First-principles data

HISS run on Al4GaN2P3 [I-4m2], (100) facet, 5.4 Å thick film (remark: doubtful: so small a gap may close between the k-points) finished: computed band gap = 0.06 eV
r2SCAN+rVV10 run on WVGe4 [P4/mmm] (remark: doubtful: it includes the strain energy of another functional's geometry) finished: energy of formation = -0.03 eV/atom
r2SCAN meta-GGA run on SrPuO4 [R-3m], neutral Pu-on-Sr antisite, 24-atom cell, from the pure elements (remark: doubtful: it includes the strain energy of another functional's geometry) finished: defect formation energy = -4.91 eV
DFT (PBEsol) run on Ca2Cr3O8 [C2/m], (110) surface, 15.3 Å film finished: density of states within about 0.2 eV of the Fermi level = 0.437 states/eV per atom, spin polarisation near the Fermi level = 100 %, largest spin moment on one atom = 1.993 μB